compound, space group, theory, remark, "least vertical distance from the electrons' band to the next, near its edge, in HSE06, up to 5 eV [eV]"
pyrochlore Nd2Pt2O7, -, HSE06, without spin-orbit coupling, 0.00
MgSn2O5, Cmcm, HSE06, -, 2.06
GaAlN2, P3m1, HSE06, -, 2.68
CaZnSi2O6 clinopyroxene, -, HSE06, -, 2.48